Simulation summary

## rhombohedral ordered AlP0.5As0.5 (R3m, rhombohedral)
LDA results
hole mass (harmonic mean over directions): 0.286 m_e

## w-boron nitride, external pressure of 10 GPa
LDA results
hole mass (harmonic mean over directions): 0.701 m_e

## trigonal BeCdSSe (P3m1, trigonal), under biaxial strain of -1.5% in the (0001) plane
LDA results
hole mass (harmonic mean over directions): 0.295 m_e

## MgGeO2 (R-3m)
GGA-PBE results
hole mass (harmonic mean over directions): 0.502 m_e

## cristobalite-type BPO4 (I-4), +1.5% biaxial strain in the (001) plane, other dimensions held
LDA results
remark: doubtful
hole mass (harmonic mean over directions): 3.525 m_e

## Y2AsPO8 (I-4m2)
GGA-PBEsol results
hole mass (harmonic mean over directions): 3.462 m_e
shear modulus (Hill average): 59.66 GPa
Young's modulus (Hill average): 156.9 GPa
highest zone-centre vibration of the computed cell: 1009 cm⁻¹
energy of mixing from YPO4 and YAsO4 in the I41/amd structure: 6.638 meV/atom
Poisson's ratio (Hill average): 0.315

## trigonal ordered In0.5Al0.5P (P3m1, trigonal), -4.5% (0001) biaxial strain, out-of-plane dimension fixed
GGA-PBEsol results
hole mass (harmonic mean over directions): 0.317 m_e
energy relative to the unstrained cell: 58.21 meV/atom
mean in-plane stress, positive in tension: -9.866 GPa

## GaB2P3 (I-4m2)
GGA-PBE results
hole mass (harmonic mean over directions): 0.257 m_e